Relaxed structures from a DFT study of these cases, among others:
- the reaction HfI* + F* + HI(g) → HfI2* + HF(g) at the added Hf atom (originally bonded to 6 F) on HfF4(100) with one added HfF4 unit
- the reaction HfI2* + 2 F* → HfF2I2(g) at the added Hf atom (originally bonded to 6 F) on HfF4(100) with one added HfF4 unit
- the reaction Hf* + 4 F* → HfF4(g) at the added Hf atom (originally bonded to 6 F) on HfF4(100) with one added HfF4 unit
- the reaction Hf* + 4 F* + 2 HI(g) → HfF2I2(g) + 2 HF(g) at the added Hf atom (originally bonded to 6 F) on HfF4(100) with one added HfF4 unit
- the etch reaction HfF4(s) + 2 HI(g) → HfF2I2(g) + 2 HF(g) of bulk HfF4 (C2/c)
- the reaction HfI* + F* + SiI4(g) → HfI2* + SiFI3(g) at the added Hf atom (originally bonded to 6 F) on HfF4(100) with one added HfF4 unit
- the reaction Hf* + 4 F* + 2 SiI4(g) → HfF2I2(g) + 2 SiFI3(g) at the added Hf atom (originally bonded to 6 F) on HfF4(100) with one added HfF4 unit
- the added Hf atom (originally bonded to 6 F) carrying 1 I (the surface has 1 F fewer) on HfF4(100) with one added HfF4 unit

They can include metastable forms and reference structures, such as a clean host or a free molecule. Learned potentials proposed many of the starting structures, and made any amorphous part.

A slab (F130Hf33I2), relaxed in r2SCAN+rVV10 with the first 54 atoms held:
165
Lattice="12.5099 0 0 -3.1301 12.1119 0 0 0 35" pbc="T T F"
F 6.862 3.337 6
F -0.847 4.198 6.009
F -0.958 9.393 6
F 3.844 10.254 6.009
F 12.185 1.041 6.611
F 3.534 3.062 6.595
F 4.365 7.097 6.611
F 8.224 9.118 6.595
F 9.27 5.714 6.898
F 1.45 11.769 6.898
F 7.005 0.626 7.086
F -0.815 6.682 7.086
F 9.272 3.13 7.294
F 1.452 9.186 7.294
Hf 7.364 2.529 7.61
Hf 10.753 4.718 7.566
Hf -0.456 8.585 7.61
Hf 2.933 10.774 7.566
F 1.586 2.205 8.095
F 6.276 8.261 8.095
F 4.196 5.037 8.199
F 8.885 11.093 8.199
F 5.468 2.561 8.308
F 10.158 8.617 8.308
F 11.482 2.902 8.389
F 3.661 8.958 8.389
Hf -0.117 1.059 8.47
Hf 3.429 3.119 8.461
Hf 4.573 7.115 8.47
Hf 8.118 9.175 8.461
F 7.421 4.031 8.985
F -0.319 5.206 9.028
F -0.399 10.087 8.985
F 4.371 11.262 9.028
F 1.973 4.347 9.243
F 6.662 10.404 9.243
F 10.512 0.708 9.254
F 3.602 1.217 9.28
F 8.157 1.512 9.276
F 6.129 6.044 9.302
F 2.691 6.764 9.254
F 8.292 7.274 9.28
F 0.337 7.568 9.277
F -1.691 12.1 9.302
F 9.638 5.04 9.384
F 1.818 11.096 9.384
F 0.243 1.979 10.409
F 4.248 3.604 10.396
Hf 7.881 5.522 10.368
Hf 1.084 5.927 10.354
F 4.932 8.034 10.409
F 8.938 9.661 10.396
Hf 0.06 11.578 10.368
Hf 5.774 11.983 10.354
F 7.173 0.333 11.421
F 6.289 4.591 11.419
F 2.769 5.386 11.433
F -0.665 6.396 11.4
F 0.861 9.914 11.376
F -1.518 10.652 11.421
F 7.441 11.437 11.421
F 4.661 0.385 11.506
F 2.287 0.935 11.507
F 9.455 1.515 11.522
F 8.678 3.912 11.462
F 0.605 4.205 11.472
F 9.35 6.433 11.517
F 6.974 6.97 11.52
F 1.627 7.551 11.534
F 5.281 10.254 11.451
F -0.025 0.387 12.272
Hf 0.912 2.27 12.332
Hf 4.389 4.418 12.319
F 4.694 6.431 12.335
Hf 5.607 8.325 12.334
Hf 9.068 10.482 12.299
F 2.796 3.075 12.391
F 7.474 9.126 12.35
F 5.201 2.57 12.733
F 3.614 8.593 12.74
F 9.861 8.628 12.735
F 11.438 2.58 12.769
F 2.595 10.795 12.938
Hf 5.979 0.699 13.125
F 7.564 2.049 13.138
Hf 9.424 2.867 13.133
F 10.336 4.76 13.134
Hf 10.651 6.776 13.128
F -0.263 8.156 13.147
Hf 1.616 8.953 13.074
F -0.124 5.767 13.803
F 0.323 10.393 13.781
F 5.661 4.76 13.948
F 5.596 9.675 13.933
F -2.168 10.841 13.906
F 4.081 0.561 13.978
F 9.731 0.951 14.026
F 1.539 1.147 13.972
F 0.971 3.574 14.001
F 8.042 4.211 13.959
F 3.158 4.914 14.025
F 8.681 6.594 13.99
F 6.278 7.274 14.041
F 7.864 10.933 13.963
F 4.462 11.822 14.014
F 1.919 7.135 14.084
F 2.422 9.449 15.019
Hf -0.658 11.712 15.027
F 6.132 1.394 15.108
F 10.055 3.165 15.063
Hf 1.399 5.313 15.058
Hf 7.153 5.684 15.092
F -1.748 7.37 15.056
Hf 6.158 11.298 15.106
F -0.917 9.739 15.749
F 2.831 1.373 16.039
F -0.259 4.389 16.055
F 0.418 6.737 16.133
F 6.983 9.684 16.073
F 6.711 3.846 16.177
F 8.824 5.148 16.195
F 5.396 6.029 16.174
F 4.5 10.43 16.185
F 1.051 11.315 16.187
F 8.422 0.714 16.271
F 2.164 3.886 16.403
F 2.799 6.297 16.366
F 7.544 7.228 16.437
F -2.182 11.869 16.4
F 7.646 12.045 16.374
Hf 2.578 10.191 16.944
Hf 6.97 1.971 17.006
Hf 10.445 4.099 16.982
F 1.109 8.824 17.021
F 11.319 2.199 17.075
Hf -0.918 8.067 17.052
F 4.935 2.302 17.187
F 9.613 8.493 17.225
F 10.755 6.109 17.262
F 8.764 2.923 17.363
F 3.129 12.107 17.422
F 3.604 8.511 17.589
Hf 3.021 2.589 17.769
Hf 4.177 6.522 17.824
Hf 12.103 0.464 17.906
F 1.061 1.95 17.904
F 4.096 4.51 17.931
Hf 7.588 8.736 17.917
F -0.87 9.931 18.165
F 8.596 10.557 18.177
F 3.327 0.646 18.38
F 5.936 7.264 18.37
F 6.133 9.808 18.545
F -0.307 7.498 18.744
F 10.706 4.031 18.836
F 1.643 10.49 18.793
F 6.859 2.109 18.874
F 10.967 0.813 19.348
F -2.04 11.966 19.31
F 3.303 6.53 19.478
F 8.262 7.975 19.499
F 2.74 3.055 19.564
Hf -0.191 11.123 19.702
I 4.255 0.536 21.52
I -1.087 9.326 21.481

A slab (F130Hf33I2), relaxed in r2SCAN+rVV10 with the first 54 atoms held:
165
Lattice="12.5099 0 0 -3.1301 12.1119 0 0 0 35" pbc="T T F"
F 6.862 3.337 6
F -0.847 4.198 6.009
F -0.958 9.393 6
F 3.844 10.254 6.009
F 12.185 1.041 6.611
F 3.534 3.062 6.595
F 4.365 7.097 6.611
F 8.224 9.118 6.595
F 9.27 5.714 6.898
F 1.45 11.769 6.898
F 7.005 0.626 7.086
F -0.815 6.682 7.086
F 9.272 3.13 7.294
F 1.452 9.186 7.294
Hf 7.364 2.529 7.61
Hf 10.753 4.718 7.566
Hf -0.456 8.585 7.61
Hf 2.933 10.774 7.566
F 1.586 2.205 8.095
F 6.276 8.261 8.095
F 4.196 5.037 8.199
F 8.885 11.093 8.199
F 5.468 2.561 8.308
F 10.158 8.617 8.308
F 11.482 2.902 8.389
F 3.661 8.958 8.389
Hf -0.117 1.059 8.47
Hf 3.429 3.119 8.461
Hf 4.573 7.115 8.47
Hf 8.118 9.175 8.461
F 7.421 4.031 8.985
F -0.319 5.206 9.028
F -0.399 10.087 8.985
F 4.371 11.262 9.028
F 1.973 4.347 9.243
F 6.662 10.404 9.243
F 10.512 0.708 9.254
F 3.602 1.217 9.28
F 8.157 1.512 9.276
F 6.129 6.044 9.302
F 2.691 6.764 9.254
F 8.292 7.274 9.28
F 0.337 7.568 9.277
F -1.691 12.1 9.302
F 9.638 5.04 9.384
F 1.818 11.096 9.384
F 0.243 1.979 10.409
F 4.248 3.604 10.396
Hf 7.881 5.522 10.368
Hf 1.084 5.927 10.354
F 4.932 8.034 10.409
F 8.938 9.661 10.396
Hf 0.06 11.578 10.368
Hf 5.774 11.983 10.354
F 7.169 0.322 11.419
F 6.284 4.592 11.42
F 2.768 5.391 11.435
F -0.656 6.389 11.414
F 0.86 9.927 11.395
F 5.286 10.254 11.445
F -1.517 10.651 11.419
F 7.449 11.441 11.417
F 4.661 0.384 11.509
F 2.287 0.931 11.51
F 9.454 1.52 11.511
F 8.671 3.913 11.456
F 0.61 4.202 11.476
F 9.35 6.436 11.517
F 6.972 6.967 11.521
F 1.629 7.559 11.521
F -0.017 0.387 12.29
Hf 0.913 2.266 12.342
Hf 4.383 4.42 12.32
F 4.69 6.432 12.341
Hf 5.609 8.325 12.328
F 7.479 9.124 12.344
Hf 9.077 10.48 12.296
F 2.788 3.076 12.385
F 5.183 2.57 12.735
F 3.615 8.598 12.728
F 9.867 8.629 12.732
F 11.436 2.584 12.761
F 2.584 10.795 12.976
Hf 5.971 0.706 13.122
F 7.558 2.06 13.108
Hf 9.422 2.875 13.12
F 10.329 4.764 13.116
Hf 10.651 6.778 13.144
F -0.258 8.143 13.149
Hf 1.618 8.938 13.08
F -0.147 5.761 13.847
F 0.323 10.358 13.829
F 5.665 4.759 13.94
F 5.598 9.685 13.911
F -2.155 10.831 13.916
F 7.87 10.939 13.942
F 4.084 0.54 14.001
F 9.733 0.968 13.999
F 1.564 1.147 13.991
F 0.96 3.569 14.014
F 8.04 4.206 13.971
F 3.158 4.883 14.037
F 8.673 6.594 13.985
F 6.274 7.282 14.038
F 4.46 11.844 14
F 1.926 7.089 14.056
F 2.412 9.361 15.019
F 6.131 1.447 15.087
F 10.064 3.197 15.05
Hf 1.4 5.304 15.081
Hf 7.145 5.689 15.082
F -1.761 7.39 15.065
Hf 6.164 11.313 15.068
Hf -0.652 11.694 15.059
F -0.924 9.754 15.826
F 2.854 1.312 16.109
F -0.241 4.431 16.096
F 0.437 6.807 16.139
F 6.993 9.714 16.056
F 4.535 10.445 16.136
F 8.43 0.739 16.24
F 6.695 3.865 16.198
F 8.818 5.18 16.202
F 5.386 6.024 16.151
F 1.078 11.27 16.214
F 7.649 12.09 16.286
F 2.169 3.824 16.417
F 2.784 6.216 16.387
F 7.529 7.249 16.42
F -2.216 11.882 16.4
Hf 2.654 10.169 16.916
Hf 6.973 1.979 16.99
F 11.327 2.245 17.01
Hf 10.437 4.13 16.973
Hf -0.905 8.092 17.12
F 1.123 8.887 17.148
F 6.261 0.004 17.313
F 4.93 2.273 17.253
F 8.762 2.945 17.347
F 10.769 6.133 17.28
F 3.715 8.419 17.329
F 9.617 8.497 17.272
Hf 3.005 2.54 17.825
Hf 4.195 6.484 17.82
Hf 12.021 0.498 17.857
F 1.029 1.943 17.932
Hf 7.557 8.736 17.903
F 4.08 4.482 17.984
F 8.508 10.58 18.124
F -0.887 9.972 18.284
F 5.965 7.184 18.39
F 3.251 0.602 18.521
F 6.045 9.746 18.5
F 10.701 4.028 18.826
F -0.346 7.529 18.828
F 6.903 2.032 18.866
F 10.729 0.825 19.174
F 3.267 6.645 19.44
F -2.294 12.009 19.362
F 8.228 8.051 19.521
F 2.745 3.021 19.62
I 2.29 10.271 19.803
Hf -0.514 11.178 19.939
F 3.109 0.384 21.184
I -1.484 9.395 21.687

A slab (F130Hf33I2), relaxed in r2SCAN+rVV10 with the first 54 atoms held:
165
Lattice="12.5099 0 0 -3.1301 12.1119 0 0 0 35" pbc="T T F"
F 6.862 3.337 6
F -0.847 4.198 6.009
F -0.958 9.393 6
F 3.844 10.254 6.009
F 12.185 1.041 6.611
F 3.534 3.062 6.595
F 4.365 7.097 6.611
F 8.224 9.118 6.595
F 9.27 5.714 6.898
F 1.45 11.769 6.898
F 7.005 0.626 7.086
F -0.815 6.682 7.086
F 9.272 3.13 7.294
F 1.452 9.186 7.294
Hf 7.364 2.529 7.61
Hf 10.753 4.718 7.566
Hf -0.456 8.585 7.61
Hf 2.933 10.774 7.566
F 1.586 2.205 8.095
F 6.276 8.261 8.095
F 4.196 5.037 8.199
F 8.885 11.093 8.199
F 5.468 2.561 8.308
F 10.158 8.617 8.308
F 11.482 2.902 8.389
F 3.661 8.958 8.389
Hf -0.117 1.059 8.47
Hf 3.429 3.119 8.461
Hf 4.573 7.115 8.47
Hf 8.118 9.175 8.461
F 7.421 4.031 8.985
F -0.319 5.206 9.028
F -0.399 10.087 8.985
F 4.371 11.262 9.028
F 1.973 4.347 9.243
F 6.662 10.404 9.243
F 10.512 0.708 9.254
F 3.602 1.217 9.28
F 8.157 1.512 9.276
F 6.129 6.044 9.302
F 2.691 6.764 9.254
F 8.292 7.274 9.28
F 0.337 7.568 9.277
F -1.691 12.1 9.302
F 9.638 5.04 9.384
F 1.818 11.096 9.384
F 0.243 1.979 10.409
F 4.248 3.604 10.396
Hf 7.881 5.522 10.368
Hf 1.084 5.927 10.354
F 4.932 8.034 10.409
F 8.938 9.661 10.396
Hf 0.06 11.578 10.368
Hf 5.774 11.983 10.354
F 7.166 0.321 11.42
F 8.663 3.904 11.437
F 6.282 4.592 11.416
F 2.77 5.396 11.433
F -0.666 6.381 11.406
F 0.857 9.963 11.449
F 5.291 10.254 11.445
F -1.523 10.653 11.421
F 7.456 11.444 11.414
F 4.675 0.383 11.501
F 2.291 0.926 11.513
F 9.447 1.511 11.52
F 0.605 4.208 11.471
F 9.345 6.457 11.501
F 6.969 6.963 11.534
F 1.617 7.568 11.513
F -0.008 0.386 12.304
Hf 0.913 2.269 12.332
Hf 4.387 4.422 12.316
F 4.683 6.44 12.35
Hf 5.604 8.326 12.337
Hf 9.074 10.483 12.304
F 2.782 3.08 12.363
F 7.478 9.122 12.355
F 5.171 2.57 12.748
F 11.436 2.58 12.741
F 3.604 8.617 12.718
F 9.872 8.635 12.732
F 10.337 4.763 13.041
Hf 5.973 0.708 13.122
F 7.55 2.084 13.121
Hf 9.425 2.877 13.114
Hf 10.643 6.772 13.109
F -0.259 8.118 13.128
Hf 1.614 8.93 13.116
F 2.548 10.803 13.075
F 8.073 4.248 13.939
F 5.679 4.768 13.935
F -0.202 5.758 13.897
F 5.586 9.68 13.915
F 0.269 10.279 13.945
F -2.147 10.831 13.936
F 7.863 10.952 13.945
F 4.5 11.863 13.947
F 4.041 0.523 13.955
F 9.749 1.001 14.031
F 1.571 1.182 13.997
F 0.943 3.586 13.986
F 3.176 4.86 14.019
F 8.695 6.612 13.995
F 1.925 7.024 13.995
F 6.26 7.27 14.064
F 10.102 3.257 15.023
F -1.742 7.436 15.042
F 6.096 1.409 15.08
Hf 1.413 5.296 15.051
Hf 7.156 5.685 15.092
F 2.316 9.25 15.053
Hf 6.152 11.317 15.084
Hf -0.649 11.737 15.061
F 6.967 9.685 16.03
F 2.923 1.363 16.115
F 6.792 3.831 16.106
F -0.189 4.432 16.137
F -1.028 9.909 16.085
F 4.488 10.506 16.123
F 8.415 0.762 16.222
F 8.878 5.221 16.207
F 0.49 6.825 16.151
F 1.066 11.3 16.203
F 2.244 3.813 16.302
F 5.403 5.874 16.252
F -2.251 12.045 16.317
F 2.807 6.168 16.354
F 7.474 7.225 16.438
F 7.603 12.043 16.351
Hf 6.968 1.984 16.988
F 11.306 2.223 16.961
Hf 10.46 4.108 16.972
Hf -0.955 8.067 16.987
Hf 2.627 10.188 16.99
F 3.72 8.368 17.149
F 9.557 8.523 17.058
F 4.936 2.473 17.176
F 8.788 2.946 17.34
F 10.866 6.131 17.342
F 0.976 8.957 17.271
F 6.207 0.085 17.35
F 1.031 2.095 17.805
Hf 3.009 2.585 17.769
Hf 4.166 6.532 17.824
Hf 12.054 0.521 17.879
Hf 7.59 8.77 17.879
F 8.625 10.59 18.132
F 3.836 4.503 18.197
F 5.909 7.267 18.402
F 3.407 0.713 18.507
F 6.141 9.84 18.505
F 6.872 2.197 18.848
F 10.773 3.997 18.818
F -0.975 8.229 18.845
F 2.726 10.114 18.852
F 0.98 0.118 19.246
F 10.767 0.868 19.192
F 3.154 6.786 19.378
F 8.301 7.975 19.424
F 2.614 2.621 19.726
F -0.238 10.759 20.466
Hf 2.705 0.502 20.559
I 5.105 1.094 21.628
I 0.952 1.023 22.533

A slab (F130Hf33I2), relaxed in r2SCAN+rVV10 with the first 54 atoms held:
165
Lattice="12.5099 0 0 -3.1301 12.1119 0 0 0 35" pbc="T T F"
F 6.862 3.337 6
F -0.847 4.198 6.009
F -0.958 9.393 6
F 3.844 10.254 6.009
F 12.185 1.041 6.611
F 3.534 3.062 6.595
F 4.365 7.097 6.611
F 8.224 9.118 6.595
F 9.27 5.714 6.898
F 1.45 11.769 6.898
F 7.005 0.626 7.086
F -0.815 6.682 7.086
F 9.272 3.13 7.294
F 1.452 9.186 7.294
Hf 7.364 2.529 7.61
Hf 10.753 4.718 7.566
Hf -0.456 8.585 7.61
Hf 2.933 10.774 7.566
F 1.586 2.205 8.095
F 6.276 8.261 8.095
F 4.196 5.037 8.199
F 8.885 11.093 8.199
F 5.468 2.561 8.308
F 10.158 8.617 8.308
F 11.482 2.902 8.389
F 3.661 8.958 8.389
Hf -0.117 1.059 8.47
Hf 3.429 3.119 8.461
Hf 4.573 7.115 8.47
Hf 8.118 9.175 8.461
F 7.421 4.031 8.985
F -0.319 5.206 9.028
F -0.399 10.087 8.985
F 4.371 11.262 9.028
F 1.973 4.347 9.243
F 6.662 10.404 9.243
F 10.512 0.708 9.254
F 3.602 1.217 9.28
F 8.157 1.512 9.276
F 6.129 6.044 9.302
F 2.691 6.764 9.254
F 8.292 7.274 9.28
F 0.337 7.568 9.277
F -1.691 12.1 9.302
F 9.638 5.04 9.384
F 1.818 11.096 9.384
F 0.243 1.979 10.409
F 4.248 3.604 10.396
Hf 7.881 5.522 10.368
Hf 1.084 5.927 10.354
F 4.932 8.034 10.409
F 8.938 9.661 10.396
Hf 0.06 11.578 10.368
Hf 5.774 11.983 10.354
F 7.153 0.306 11.404
F 6.269 4.616 11.402
F 2.782 5.407 11.422
F -0.669 6.38 11.421
F 0.874 9.955 11.428
F -1.53 10.656 11.414
F 7.471 11.456 11.414
F 4.672 0.372 11.506
F 2.292 0.93 11.511
F 9.441 1.503 11.537
F 8.625 3.916 11.476
F 0.604 4.215 11.46
F 9.351 6.473 11.491
F 6.973 6.98 11.517
F 1.598 7.563 11.516
F 5.304 10.257 11.454
F 0.003 0.393 12.345
Hf 0.914 2.272 12.32
Hf 4.391 4.429 12.312
Hf 5.602 8.328 12.342
Hf 9.069 10.487 12.321
F 2.776 3.097 12.357
F 4.686 6.452 12.384
F 7.475 9.135 12.373
F 5.179 2.581 12.706
F 11.429 2.571 12.703
F 3.59 8.632 12.708
F 9.867 8.625 12.736
F 10.312 4.752 12.993
Hf 5.974 0.721 13.113
F 7.549 2.09 13.071
Hf 9.439 2.864 13.143
Hf 10.636 6.762 13.098
Hf 1.601 8.935 13.125
F 2.529 10.819 13.134
F -0.259 8.091 13.175
F 0.215 10.335 13.821
F 4.022 0.638 13.938
F 0.884 3.611 13.943
F 5.738 4.752 13.915
F 1.916 6.949 13.949
F 5.563 9.655 13.94
F -2.148 10.818 13.917
F 4.519 11.875 13.904
F 1.629 1.25 14.006
F 3.203 4.861 14.012
F -0.298 5.728 13.97
F 8.734 6.544 14.005
F 6.345 7.267 14.029
F 7.821 10.963 13.98
F 9.73 1.033 14.106
F 8.115 4.144 14.112
F 6.114 1.476 15.049
F 10.281 3.289 15.02
Hf 1.411 5.264 15.033
Hf -0.616 11.78 15.029
Hf 7.159 5.678 15.115
F -1.776 7.547 15.074
F 2.193 9.163 15.059
Hf 6.088 11.303 15.116
F 1.212 11.28 15.905
F 2.339 3.603 16.035
F 0.435 6.861 16.015
F -2.426 12.091 16.019
F 5.346 6.052 16.099
F 6.885 9.679 16.1
F -0.95 9.952 16.099
F 4.37 10.507 16.082
F 8.325 0.732 16.23
F 8.976 5.254 16.242
F 6.716 3.947 16.255
F -0.107 4.438 16.266
F 7.523 7.21 16.435
F 7.496 12.06 16.447
F 2.883 1.106 16.456
F 2.671 5.989 16.49
Hf -0.954 8.076 16.91
Hf 6.894 1.993 16.999
Hf 10.486 4.088 17.003
F 3.654 8.279 16.968
F 11.339 2.211 17.132
F 9.588 8.498 17.122
Hf 2.55 10.171 17.079
F 4.862 2.374 17.166
F 8.786 2.918 17.207
F 1.014 8.73 17.326
F 6.174 0.095 17.398
F -1.527 6.218 17.492
Hf 12.156 0.391 17.786
Hf 2.926 2.784 17.803
Hf 4.169 6.534 17.79
Hf 7.541 8.714 17.917
F 1.1 1.871 17.986
F 4.253 4.52 18.072
F 8.541 10.52 18.126
F 0.936 10.942 18.325
F 5.945 7.225 18.37
F -1.724 11.568 18.424
F 1.895 4.155 18.628
F 6.124 9.757 18.623
F -0.996 8.964 18.796
F 3.262 9.942 18.801
F 6.886 2.239 18.86
F 10.526 4.07 18.873
F 3.241 6.805 19.393
F 8.346 7.939 19.434
F 11.44 0.762 19.477
Hf -0.433 10.696 19.848
I 3.529 1.411 20.297
F -1.959 10.827 20.937
I 1.23 9.528 21.596
